DFT results

* monoclinic WO3 [P21/c], +3% shear strain between [010] and [001]: r2SCAN+SOC hole mass (harmonic mean over directions) 1.731 m_e
* VHfO4 [C2/m, monoclinic], (001) plane strained biaxially by +1.6%: r2SCAN meta-GGA (remark: doubtful) hole mass (harmonic mean over directions) 3.616 m_e
* C14H12Cl6Si2 [P-1]: r2SCAN+D3(BJ) (remark: doubtful: the cell isn't fully relaxed) hole mass (harmonic mean over directions) 4.915 m_e
* BiNbO4 (bismuth niobate) [Cmc2_1, orthorhombic]: MVS (remark: doubtful) hole mass (harmonic mean over directions) 1.633 m_e
* Cs2LiRhF6 [Fm-3m]: DFT (PBEsol) (remark: doubtful) hole mass (harmonic mean over directions) 8.148 m_e
* Al6Se5S [P3m1], -1.5% biaxial strain in the (0001) plane: DFT-LDA hole mass (harmonic mean over directions) 0.616 m_e
* AsSe [P21/c], at 2 GPa: rev-vdW-DF2 hole mass (harmonic mean over directions) 0.598 m_e
* Cd5BeTe6 [P3m1, trigonal], (11-20) plane strained biaxially by +2.4%: DFT-LDA hole mass (harmonic mean over directions) 0.144 m_e
* C9H11ClN2O [P-1], at 2 GPa: HISS (remark: doubtful) hole mass (harmonic mean over directions) 1.488 m_e
* ordered Zr0.5Ti0.5S1.75Se0.25 [Cm, monoclinic]: r2SCAN meta-GGA (remark: doubtful: the gap is so narrow that the bands may be inverted) hole mass (harmonic mean over directions) 0.585 m_e
* ordered Ga0.75Al0.25P0.25As0.75 [P3m1, trigonal], (10-10) plane strained biaxially by -1%: r2SCAN+D3(BJ) hole mass (harmonic mean over directions) 0.225 m_e
* Y3GaO6 [Cmc21], +2% biaxial strain in the (001) plane: LMBJ (remark: doubtful) hole mass (harmonic mean over directions) 2.048 m_e